CuAl3P2Se2 [P-4m2] by r²SCAN -> mean atomic volume 21.0 Å³ per atom